We ran r2SCAN+U on MnICl in C2/m, #12 and found that its formation energy from the elements is -1.24 eV/atom.
When RbCr₃O₈ in C2/m, #12 is calculated with r2SCAN meta-GGA, the formation energy from the elements is -2.07 eV/atom.
We ran r2SCAN meta-GGA on Co₃N in P6₃22, #182 and found that its formation energy from the elements is 0.17 eV/atom.
We ran r2SCAN meta-GGA on WMnFeB2 in Imm2 and found that its formation energy from the elements is -0.31 eV/atom.
We ran r2SCAN meta-GGA on ScTiB4 in P6/mmm and found that its formation energy from the elements is -1.01 eV/atom.
When TlBiTe₂ in R3̄m, #166 is calculated with DFT (PBE), the formation energy from the elements is -0.31 eV/atom.
We ran r2SCAN meta-GGA on KTlTe in P63/mmc and found that its formation energy from the elements is -0.74 eV/atom.
We ran r2SCAN+rVV10 on K2CuInP2 in Ibam and found that its formation energy from the elements is -0.39 eV/atom.
When RbMn₄O₈ in C2/m, #12 is calculated with r2SCAN meta-GGA, the formation energy from the elements is -2.07 eV/atom.
We ran DFT (PBE) on CsMgAs in P4/nmm, #129 and found that its formation energy from the elements is -0.67 eV/atom.
When DyAu₆In in Pmm2, #25 (no spin) is calculated with DFT (PBE), the formation energy from the elements is -0.40 eV/atom.
When Sr₃Co₂O₅Cl₂ in Ccce, #68 is calculated with r2SCAN+U+rVV10, the formation energy from the elements is -2.32 eV/atom.
We ran HSE06 hybrid DFT on LaLuSe3 in Cmcm and found that its formation energy from the elements is -2.18 eV/atom.
We ran r2SCAN+rVV10 on Ti2TaO6Br in Cmcm and found that its formation energy from the elements is -3.02 eV/atom.
When YMgTa2N4 in Pnnm is calculated with r2SCAN meta-GGA, the formation energy from the elements is -1.47 eV/atom.
We ran r2SCAN meta-GGA on CaReB3 in P21/m and found that its formation energy from the elements is -0.41 eV/atom.
We ran DFT (PBE) on NaLaTi₂O₆ in Imma, #74 and found that its formation energy from the elements is -2.72 eV/atom.
We ran r2SCAN+rVV10 on Ba₂TeCl₃ in I4/mmm, #139 and found that its formation energy from the elements is -2.56 eV/atom.
We ran DFT (PBE) on Be₃As₂ in P4̄m2, #115 and found that its formation energy from the elements is -0.08 eV/atom.
When Cu₂FeCrO₄ in R3̄m, #166 is calculated with r2SCAN+U, the formation energy from the elements is -1.50 eV/atom.
We ran r2SCAN meta-GGA on Hf5CoIn3 in I4mm and found that its formation energy from the elements is -0.25 eV/atom.
We ran r2SCAN+rVV10 on CoRh₂Se₄ in C2/m, #12 and found that its formation energy from the elements is -0.44 eV/atom.
We ran r2SCAN+rVV10 on Rb₂BaBr₄ in I4̄2d, #122 and found that its formation energy from the elements is -2.23 eV/atom.
We ran DFT (PBE) on GaVMoO₇ in P1, #1 and found that its formation energy from the elements is -2.00 eV/atom.